DFT results

With HSE06-D3(BJ)//r²SCAN+rVV10, we obtain for the reaction Al(NMe2)* + 2 F* → AlF2(NMe2)(g) at the added Al atom (originally bonded to 5 F) on AlF3/α-AlF3(01-12) with one AlF3 unit added (periodic surface cell, 1.92 nm² in area) (remark: not checked against measurements) a desorption energy of the etch product of 3.71 eV. With r²SCAN+rVV10, we obtain for the reaction Al(hfac)3* + 3 H* (on O) → Al vacancy holding 3 H + Al(hfac)3(g) at a top Al atom (originally bonded to 3 O) on bare a-Al2O3 slab (periodic surface cell, 1.11 nm² in area) (remark: not checked against measurements; a state may be metastable; crowded by its periodic images; one patch of a glass that a learned potential made) a desorption energy of the etch product of 2.28 eV.